vacancy-ordered double perovskite Rb2SeBr6 (Fm-3m), -1.2% uniaxial strain along [111] | PBEsol (remark: doubtful) | electron band mass: 0.33 m_0
monoclinic ordered CdTe0.5S0.25Se0.25 (Cm) | sX-LDA | calculated energy band gap: 1.03 eV
HfSeI2 (R3m) | r2SCAN | volume per atom: 36.2 Å^3/atom
monoclinic C2H4O2SSe (Pc), pressurized to 6 GPa | PET-OMat-S+D3(BJ) (machine-learned potential) | wavenumber of the lowest-lying optical phonon at the Brillouin zone centre (negative if imaginary): 81.71 cm^-1
hexagonal AuNiSn (P-62m), biaxial ε∥ = +0.8%, (11-20) plane | PBEsol | DOS within ~0.2 eV of EF: 0.542 states/eV per atom | strain-induced change in total energy: 0.267 meV/atom | average in-plane stress (tensile positive): 0.345 GPa
K2TeBr4I2 (C2/m) | HSE06 | shortest Te–neighbor distance in the first coordination shell: 2.708 Å | maximum first-shell bond length around tellurium: 2.932 Å
tetragonal Ti3MoCo2Cu2 (P4mm) | PBEsol | DOS within ~0.2 eV of EF: 0.610 states/eV per atom | G_VRH: 72.05 GPa | Young's modulus (Voigt–Reuss–Hill average): 191.1 GPa | C11: 305.6 GPa | C12: 104.8 GPa | C13: 149.4 GPa
triclinic C14H14Cl2N2OHg (P-1), lattice parameters set to C14H14Cl2N2OZn values | HSE06+D3 | calculated energy band gap: 2.82 eV
tetragonal Sc2Zn (I4/mmm) | PBEsol (remark: without LO-TO splitting) | maximum zone-center phonon frequency (no LO-TO splitting): 186 cm^-1
monoclinic Ni2Co3RuSi4 (P2/m) | PBEsol+DMFT | largest long-lived d-shell local moment in the paramagnetic state: 0.127 Bohr magnetons | highest instantaneous on-site magnetic moment of the d electrons: 1.417 Bohr magnetons | quasiparticle mass renormalization: 1.334
MgZnMo2O8 (P2) | r2SCAN | a-axis length: 4.686 Å | unit cell dimension b: 5.714 Å | lattice constant c: 4.885 Å | mass density: 5.199 g/cm3 | average nearest-neighbour interatomic distance: 1.856 Å | lattice angle β of the conventional cell: 90.04 °
HgO (P3221), -1.5% biaxial strain in the (10-10) plane | r2SCAN+D4 (remark: doubtful) | hole conductivity effective mass (directional harmonic mean): 1.627 m_0